First-principles data

Mg$_{\mathrm{Si}}$-P$_{\mathrm{C}}$ in 4H-SiC (P6$_3$mc) (4H polytype, q = +1, S = 1, C(k)–Si(k) pair, ≈Cs point group) was studied in DD-PBE0 on HSE06 geometries, where its net spin on all the C atoms equals 1.65 electrons, its net spin on all the Mg atoms equals 0.10 electrons, its net spin on all the P atoms equals 0.13 electrons and its net spin on all the Si atoms equals 0.12 electrons.